First-principles data

Calculations on one N2 molecule in phosphosilicate glass with one P to eight Si (modelled as Si32P4O74) (at one cell's lowest site, centred 3.25 Å from the nearest atom of the undisturbed glass, closest contact N to O 3.13 Å) with r2SCAN+rVV10 (remark: not checked against measurements; the glass is a bond-switching model) yield a ΔE$_{sol}$ (free gas → dissolved state, negative if exothermic) of -0.29 eV and a zero-point energy correction to the solution energy of 0.02 eV.

With rev-vdW-DF2 on r2SCAN+rVV10 geometries, we obtain for one H2 molecule in amorphous SiOCN containing 11 atomic percent hydrogen (modeled as Si$_{40}$O$_{40}$N$_{18}$C$_{10}$H$_{14}$) (min.-energy site, 1 cell, d(center–nearest atom) = 2.55 Å in pristine glass, min. contact d(H···H) = 2.40 Å) (remark: not checked against measurements; the glass is a bond-switching model) a ΔE$_{sol}$ (free gas → dissolved state, negative if exothermic) of -0.16 eV.

Calculations on an extra Mo atom in amorphous GeSe2 (charge +1, Fermi level at mid-gap, mean over cells' lowest sites) with r2SCAN (remark: not checked against measurements; a learned potential made the glass; the guest binds to a flaw of the glass in some cells; the glass settled further in some cells) yield an incorporation energy with respect to bulk Mo of 0.12 eV and an E$_{sol}$ vs. isolated Mo atom of -5.50 eV.

Calculations on an extra Si atom in amorphous Ru70Ta30 (relaxed from the largest voids, mean over sites) with RPBE on r2SCAN geometries (remark: not checked against measurements; a learned potential made the glass) yield an incorporation energy with respect to bulk Si of -1.22 eV.

Calculations on cobalt replacing tantalum in TaSi$_{2}$ (space group P6$_{2}$22, no. 180) (chemical potentials bounded by the elemental phases or spontaneous vacancy formation, competing compounds not considered) with PBEsol on r2SCAN geometries (remark: not checked against measurements) yield a defect formation energy of dissolved Co, Ta-rich chemical potentials, bulk Co reference of 1.88 eV and a defect formation energy of dissolved Co, Si-rich chemical potentials, bulk Co reference of 0.14 eV.

With r2SCAN, we obtain for the V_Ru–H complex in AlRu (space group Pm-3m, no. 221) (H coordination: 1 Ru, incl. E$_{f}$(V_Ru) vs. elemental Ru, H source: H$_{2}$ gas) (remark: not checked against measurements) a solution energy E$_{sol}$ excluding zero-point energy of 1.62 eV and a dissolution energy including zero-point vibrational energy of 1.67 eV.

With RPBE on r2SCAN geometries, we obtain for an interstitial lithium atom in TiN (space group Fm-3m, no. 225) (remark: not checked against measurements) an E$_{sol}$(Li) vs. bulk Li of 4.02 eV.

Calculations on an added Mg atom in a-AlN (charge state +2, E$_{F}$ at midgap, averaged over the lowest-energy site of each cell) with HSE06 on r2SCAN geometries (remark: not checked against measurements; a learned potential made the glass; the glass settled further in some cells) yield an E$_{sol}$ vs. isolated Mg atom of -1.85 eV.